Simulation summary

When the Nb-Ga compound Nb2Ga in I4/mmm is calculated with r2SCAN, the formation energy is -0.24 eV per atom.

We ran HSE06+BSE on M'-LuTaO4 in P2/c (+2% biaxial strain in the (100) plane, other dimensions held) (remark: doubtful) and found that its binding energy of the lowest direct exciton is 1.112 eV, its energy of the lowest bright exciton is 4.964 eV and its refractive index at 589 nm with excitons is 2.187.

We ran rVV10 on hafnium titanium telluride (HfTiTe4) in P2/c and found that its formation energy is -0.70 eV per atom.

When zirconium tantalum nickel germanide (ZrTaNi2Ge4) in P4mm is calculated with LDA (remark: doubtful: it includes the strain energy of another functional's geometry), the formation energy is -0.51 eV per atom.

When the Nb-Fe compound Nb2Fe3 in I4/mmm is calculated with PET-OMat-S (machine-learned potential), the bulk modulus is 170 GPa.

In the lab, unstrained InSb (zincblende, F-43m) shows a band gap of 0.17 eV (300 K). When wurtzite InSb in P63mc (+1.2% uniaxial strain along [0001]) is calculated with LDA, the calculated band gap is 0.00 eV.

When Mo3 Nb1 Se6 Te2 in Cm is calculated with MS-PBEl (remark: doubtful: it includes the strain energy of another functional's geometry), the formation energy is -0.55 eV per atom.

When Ba3 Ge1 S4 in P4/mmm is calculated with rSCAN, the formation energy is -1.72 eV per atom.